Calculated properties

The initial uptake of HfCl4 after the inhibitor pivalic acid (100 Pa; a full layer wherever it stays) on bare Cu(111) versus amorphous SiO2 with 4.1 OH per nm² (precursor at 10 Pa) was studied in transition-state theory on optB88-vdW//r2SCAN+rVV10 (no better than guessing on published processes) (remark: r2SCAN+rVV10 missed its lab check on sticking probabilities; first steps on ideal surfaces, not a film's selectivity; one patch of a glass that a learned potential made; the limits are for a further step that takes 1 s or no time; the slab has a lower form; this approach missed its lab check on selectivity; uptake on Cu(111) is rough; uptake on SiO2 may be too low), where its minimum log10 ratio of the uptake rate on Cu(111) to that on SiO2 at 150 °C equals -15.4, its minimum log10 ratio of the uptake rate on Cu(111) to that on SiO2 at 250 °C equals -13.3, its upper limit of the common logarithm of the uptake rate on Cu(111) divided by that on SiO2, 150 °C equals -7.7 and its upper limit of the common logarithm of the uptake rate on Cu(111) divided by that on SiO2, 250 °C equals -6.8.